Calculated properties

WPd2 (No. 71) by PET-OMAD-S (machine-learned potential) → lowest optical phonon frequency at Γ (imaginary shown as negative) 121.2 cm⁻¹
AgCdPO4 (No. 82) by optB88-vdW → volume per atom 15.9 A^3/atom
RhNi3Zn4 (No. 123) by DFT-PBEsol → elastic stiffness constant C33 220.4 GPa, elastic stiffness constant C44 121.3 GPa, ν (Hill average) 0.334, vL (polycrystal) 5.345 km/s, isotropic aggregate VS 2.667 km/s, Debye temperature from elastic constants 389.9 K
WMo2S5Te (No. 8) by rVV10 → formation enthalpy -0.79 eV/atom
Sc3Co6Cd2In (No. 12) by DFT (r2SCAN) (remark: doubtful: the cell and its end members may not have kept one structure) → ScCo2In–ScCo2Cd mixing energy (P4/mmm endmembers as reference) -0.929 meV per atom
NbVRh2Pt2Zn2 (No. 21) by PBEsol+SOC → electronic density of states near the Fermi level (within about 0.2 eV) 0.547 states/eV per atom, largest on-site spin moment 0.543 Bohr magnetons, magnitude of the largest atomic orbital magnetic moment 0.026 Bohr magnetons
Ni2Au (I4/mmm) by hybrid DFT (HSE06) (remark: doubtful: it relaxed to a cell whose proportions differ from the given one's by over 8%) → calculated VBM–CBM gap 0.00 eV
Co2Sn3Pb (No. 42), pressure: 8 GPa by DFT (LDA) → lowest optical phonon frequency at Γ (imaginary shown as negative) 105.9 cm⁻¹
Sc2InYN4 (P4mm) by DFT-PBEsol → directionally averaged hole effective mass (harmonic mean) 0.380 m0
W2TiS5Te (Cm) by LAK (remark: doubtful: it includes the strain energy of another functional's geometry) → formation enthalpy -0.84 eV/atom
zinc-blende BeSe (F-43m), +2.25% shear strain between [001] and [110] by DSH → calculated minimum vertical band gap 5.732 eV; vs measured: unstrained BeSe (zincblende, F-43m): smallest direct gap 5.5 eV (direct gap at zone centre)
ordered ZnSiAs0.5P1.5 (No. 5) by hybrid DFT (HSE06) (remark: doubtful: it includes the strain energy of another functional's geometry) → ZnSiP2–ZnSiAs2 mixing energy (I-42d endmembers as reference) 4.248 meV per atom
CoIr3Sb4Te4 (No. 146) by vdW-DF3-opt1 (remark: doubtful) → electron band mass 0.30 m0
BN (No. 42), +1.8% [001]/[010] shear strain by rVV10 → lowest optical phonon frequency at Γ (imaginary shown as negative) 750.5 cm⁻¹
K2Li2HfSe4 (No. 12) by r²SCAN+D3(BJ)-ATM (remark: doubtful) → directionally averaged hole effective mass (harmonic mean) 0.590 m0
Y2CuAu (No. 225) by SCAN+rVV10 → electronic density of states near the Fermi level (within about 0.2 eV) 0.511 states/eV per atom, Fermi-surface average of vF 5.110 10⁵ m/s
Pt2Cu5Ag (No. 139) by PET-OMAD-S (machine-learned potential) → formation enthalpy -0.06 eV/atom
BaCa2As2 (No. 164) by DFT (LDA) → formation enthalpy -1.22 eV/atom
Ti3NbZn2 (No. 123) by PET-OMat-S (machine-learned potential) → formation enthalpy -0.13 eV/atom
ordered InP0.5Sb0.5 (No. 160) by PET-MAD-S 1.6 (machine-learned potential) → elastic stiffness constant C44 21.46 GPa, ν (Hill average) 0.301, empirical-model Hv 3.597 GPa, vL (polycrystal) 3.980 km/s, isotropic aggregate VS 2.125 km/s, Debye temperature from elastic constants 227.2 K
ordered Zr0.5Ti0.5NiCuIn (No. 115), same cell size and shape as ZrTiPd2Cu2In2 by DFT (LDA) → calculated VBM–CBM gap 0.00 eV
Au7Cu (No. 69) by PET-OMAD-S (machine-learned potential) → volume per atom 16.3 A^3/atom
CdPbGeO4 (No. 26) by DFT (r2SCAN) → formation enthalpy -1.04 eV/atom
Rb2HgF6 (No. 225) by MS-PBEl → volume per atom 20.7 A^3/atom